Simulation summary

A surface Zr atom (bonded to 6 O, and to N of the adsorbate; 1.3 Å below the adsorbate-free surface's top heavy atom) beside the adsorbed product of the step O-H* + O-Hf(NMe2)3* → (O)2Hf(NMe2)2* + HNMe2 (earlier: Hf(NMe2)4 binds at O-H and loses NMe2 as HNMe2) on hydroxylated monoclinic ZrO2(-111), with 4.5 bridging OH per nm² (coverage 0.75 per nm²) was studied in r2SCAN ΔSCF on r2SCAN+rVV10 geometries (remark: its lab check passed, but had no case like this; the product may have lower forms; less sure for a transition metal in a compound), where its ΔE<sub>B</sub>(Zr 3d5/2) relative to the substrate line equals -0.12 eV, its initial-state contribution to the Zr 3d5/2 core-level shift relative to the substrate peak equals -0.10 eV and its screening component of the substrate-referenced zirconium 3d5/2 binding-energy shift equals -0.02 eV.